[DFT (PBE)] Al₂GaP₂As in P3m1, +3% (101̄0) biaxial strain: cell length c = 9.958 Å, crystallographic density D_x = 3.181 g/cc, mean distance to the closest neighbouring atom = 2.424 Å, smallest first-neighbour distance of gallium = 2.442 Å, longest Ga–neighbour distance in the first coordination sphere = 2.484 Å, out-of-plane strain normal to (101̄0) = -1.706 %
[AM05] Ba2ScTaO6 in P4/mmm: bulk modulus = 159 GPa
[PBE0@PBE] NaAs in P2₁2₁2₁, at a pressure of 1 GPa (remark: doubtful: the cell may not be fully relaxed): calculated energy band gap = 1.74 eV
[SevenNet-l3i5 (machine-learned potential)] NbZrSi₂O₈ in I4̄m2: ΔH_f = -2.81 eV per atom
[GLLB-SC] ordered Ge₀.₅Si₀.₅C in P4̄m2, (001) in-plane biaxial strain of -2.25%, no out-of-plane cell relaxation: m_e* = 0.31 m_0
[DFT (r2SCAN)] GaAl3As3Bi in R3m: VRH shear modulus G = 36.79 GPa, VRH Young's modulus = 92.64 GPa, C11 = 118.5 GPa, C12 = 41.73 GPa, C13 = 30.72 GPa, C33 = 133.3 GPa
[DFT (LDA)] CoNi₃Si₈ in C2/m, +1% strain applied along the [010] axis: longest Si–neighbour distance in the first coordination sphere = 2.666 Å, average lateral strain = -0.285 %
[PET-OMat-S (machine-learned potential)] TbAg₂Ga in Fm3̄m, [001] axis strained by -2.4%, remaining dimensions unchanged: strain energy = 3.127 meV atom⁻¹, uniaxial stress (tension positive) = -2.167 GPa